DFT results

Crystal  Space group  Case  Method  Remark  Result
rhombohedral BaMgS2O8  R-3, #148  V_Ba⁰, 48-atom cell, chemical potentials of the pure elements  LDA  doubtful: it includes the strain energy of another functional's geometry  formation enthalpy 12.4 eV
monoclinic Cd2Zn3S5  Cm, #8  P_S (next to 4 Zn), 1-in-15 replacement  r2SCAN  -  a-axis length 6.821 Å; unit-cell parameter b 19.95 Å; unit cell dimension c 3.927 Å; mean dopant-site bond length (CN = 4) 2.326 Å; atomic volume change ΔΩ/Ω0 0.110 %